We ran HSE06 on a neutral yttrium vacancy defect (v_Y) in YZrSe₃ (P1̄) (30 atoms/cell) and found that its mean density of states in a window of roughly ±0.4 eV centred on E_F is 0.249 states/eV per atom.

We ran v2-sregTM on a (100) slab of CaY₂As₂ (P4/mbm) (11.6 Å slab) and found that its mean density of states in a window of roughly ±0.2 eV centred on E_F is 0.439 states/eV per atom.